Computed values

Crystal  Space group  Functional  Mean distance from Cs to its 20 nearest neighbours [Å]
CsAg<sub>3</sub>Se<sub>2</sub>  No. 12  HSE06  4.143